Q: What does MACE-MPA-0 (machine-learned potential) give for Pd substituting for Rh in RhNi3Al4 (P4/mmm) (1 in 4)?
A: The energy of substitution is 0.47 eV.

Task: estimate the HSE result for K substituting for Ca (11-fold site) in Ca3SiO (Imma) (1 in 18).
Answer: energy of substitution 2.24 eV